Calculated properties

- BaCmF5 (C2/c, #15): DFT-r2SCAN fluorine 2p occupation number per atom 5.6, centre of gravity of the occupied F 2p states with respect to the top of the valence band -3.32 eV
- actinium zinc titanium oxide Ac2ZnTiO6 (P4mm, #99): DFT-r2SCAN formation enthalpy -3.2 eV atom⁻¹
- intermetallic Hf2Ni2AlBi (I-42d, #122): DFT-r2SCAN V_zz(Bi) 8.26 ×10²¹ V/m², (V_xx − V_yy)/V_zz at the Bi site 0.00, magnitude of e²qQ/h at the Bi site 84.3 MHz, frequency of the uppermost Bi NQR line 14.0 MHz
- barium ytterbium cadmium antimonide BaYbCdSb2 (Cmc2_1, #36): r²SCAN+rVV10 K/G 1.61, longitudinal elastic wave velocity (v_l) 3.31 km s⁻¹, v_t 1.93 km s⁻¹, v_m 2.14 km s⁻¹, characteristic Debye temperature Θ 200 K, minimum lattice thermal conductivity 0.39 W/m-K
- intermetallic Ba3Al11 (Immm, #71): DFT-r2SCAN energy width ΔE of the hyperbolic window 0.00 eV, average imaginary part of the interband relative permittivity (800–2500 nm) 43
- U2TaS6 (P21/c): DFT-r2SCAN hole eff. mass (b direction) 0.93 m₀, hole effective mass at 20° from the a* axis 4.1 m₀, effective mass of holes at 20° to the c-axis 20 m₀
- K2MnCl4F2 (C2/m, #12): r²SCAN+U CBM effective mass 8.40 m₀
- Cs3PaCl7 (Cm): r²SCAN+rVV10 shifted to the HSE06 gap refractive index n at 10° from [100] (λ = 589 nm) 1.62, refractive index (589 nm, nearly ⊥ ab plane) 1.63, refractive index along the b axis at 589 nm 1.64